DFT results

Formula, Space group, System, Method, Result
Cd3Hg3S2Se4, #156, -, DFT-HSE06, theoretical E_g^dir 0.629 eV; reciprocal of the direction-averaged inverse hole effective mass 0.193 m0
Bi2TeO6, #64, "-3% (100) biaxial strain, out-of-plane dimension fixed", r²SCAN50, theoretical E_g^dir 6.114 eV